Task: estimate the optB88-vdW//rev-vdW-DF2 result for Ir(CH2CHCH2)(CO)3* + O* → Ir(CH2CCH2)(CO)3* + OH* on Ir(111) predosed to 7.4 O per nm² (1.61 nm² of surface per periodic cell) (remark: the same calculation in rev-vdW-DF2 missed its lab check on clean surfaces' barriers; a ligand is bound by another atom than usual; an adsorbed state may be short-lived; the barrier may be far too high, as the path may not begin at the reactant's lowest pose).
Answer: Ea relative to separately adsorbed reactants 1.55 eV

Task: estimate the rev-vdW-DF2 result for the reaction Mo(acac)2* + O* → Mo(acac)* + CH3C(O)2CHC(CH3)O* on Mo(111) (acac: acetylacetonate) (remark: this method missed its lab check).
Answer: Ea relative to separately adsorbed reactants 1.47 eV

Q: What does RPBE//rev-vdW-DF2 give for the reaction RhCp(CO)2* + H* → Rh(CO)2* + CpH* on Rh(100) (remark: an adsorbate's ring lies on the surface, and has nearly left its metal; the saddle is only one stage's, and another may be higher; DFT didn't follow the whole path)?
A: The Ea relative to separately adsorbed reactants is 0.87 eV.

Q: What does optB88-vdW//rev-vdW-DF2 give for the reaction ZrCp2Cl2* + Si* → ZrCp2Cl* + SiCl* on Si-terminated ZrSi2(021) (axes c < a < b) (remark: the same calculation in rev-vdW-DF2 missed its lab check; the barrier may be far too high, as the path may not begin at the reactant's lowest pose)?
A: The Ea relative to separately adsorbed reactants is 0.79 eV.

Q: What does optB88-vdW//rev-vdW-DF2 give for *AlH3Cl + *NiCl → *AlH2Cl + *NiHCl on Al-terminated NiAl(100) (remark: the same calculation in rev-vdW-DF2 missed its lab check)?
A: The Ea relative to separately adsorbed reactants is 0.49 eV.

Q: What does optB88-vdW//rev-vdW-DF2 give for NH3* + F* → NH2* + HF* on Ti5Si3(0001) (Si/Ti termination) (remark: the same calculation in rev-vdW-DF2 missed its lab check; the program warned about an electronic state)?
A: The Ea relative to separately adsorbed reactants is 2.16 eV.

Q: What does optB88-vdW//rev-vdW-DF2 give for the reaction HfCl4* + SiH3* → HfCl3* + SiH3Cl* on Si-terminated HfSi(210) (axes b < c < a) (remark: the same calculation in rev-vdW-DF2 missed its lab check)?
A: The Ea relative to separately adsorbed reactants is 0.82 eV.

Task: estimate the rev-vdW-DF2 result for the reaction Ni(Me-amd)2* + H* → Ni(Me-amd)* + HMe-amd* on Ni/Si-terminated NiSi(010) (axes b < a < c) (HMe-amd: N,N'-dimethylacetamidine, Me-amd: N,N'-dimethylacetamidinate) (remark: this method missed its lab check; the surface itself rearranges; only an estimate, as no saddle converged).
Answer: Ea relative to separately adsorbed reactants 0.80 eV

Task: estimate the rev-vdW-DF2 result for the surface reaction Si2H6(ads) + I(ads) → SiH3SiH2(ads) + HI(ads) on Si-terminated TiSi(210) (lattice parameters b < c < a) (remark: this method missed its lab check; an adsorbate has partly split; only an estimate, as no saddle converged).
Answer: Ea relative to separately adsorbed reactants 1.38 eV

Task: estimate the optB88-vdW//rev-vdW-DF2 result for the reaction SiH4* + I* → SiH3* + HI* on Si-terminated TaSi2(10-12) precovered with 6.5 I per nm² (1.53 nm² cell) (remark: the same calculation in rev-vdW-DF2 missed its lab check on clean surfaces' barriers; the surface itself rearranges; an adsorbed state may be short-lived; the barrier may be far too high, as the path may not begin at the reactant's lowest pose; the search may have missed a lower arrangement of the layer).
Answer: Ea relative to separately adsorbed reactants 1.52 eV

Task: estimate the optB88-vdW//rev-vdW-DF2 result for *Ti(CH3)Cl3 + *AlCl3 → *Ti(CH3)Cl2 + *AlCl4 on Al-terminated Al3Ti(110) (remark: the same calculation in rev-vdW-DF2 missed its lab check; further bonds break past the saddle).
Answer: Ea relative to separately adsorbed reactants 0.84 eV

Q: What does rev-vdW-DF2 give for the reaction Al(C2H5)* + H* → Al* + C2H6* on Al/Ru-terminated RuAl(110) (remark: this method missed its lab check)?
A: The Ea relative to separately adsorbed reactants is 1.64 eV.

Q: What does RPBE//rev-vdW-DF2 give for the elementary step Al(N(CH3)2)3* + ZrCl4* → Al(N(CH3)2)3Cl* + ZrCl3* over the Al-terminated D023 ZrAl3(110) slab?
A: The Ea relative to separately adsorbed reactants is 1.40 eV.

Task: estimate the RPBE//rev-vdW-DF2 result for the reaction Hf(N(CH3)2)2* + H* → Hf(N(CH3)2)* + HN(CH3)2* on Hf/N-terminated HfN(100) (remark: the saddle is only one stage's, and another may be higher; a much lower path may exist; DFT didn't follow the whole path).
Answer: Ea relative to separately adsorbed reactants 2.49 eV

Task: estimate the RPBE//rev-vdW-DF2 result for the reaction Co(EtCp)2* + H* → Co(EtCp)* + EtCpH* on Co(0001) (EtCpH: 1-ethylcyclopentadiene) (remark: the path may rise further; an H atom lies under the surface at this top, so a lower path may exist; only an estimate, as no saddle converged).
Answer: Ea relative to separately adsorbed reactants 1.70 eV

Task: estimate the RPBE//rev-vdW-DF2 result for Si* + MoBr4* → SiBr* + MoBr3* on Si-terminated Mo5Si3(110) (remark: only an estimate, as no saddle converged; the top lies below the separated reactants or products).
Answer: Ea relative to separately adsorbed reactants -0.14 eV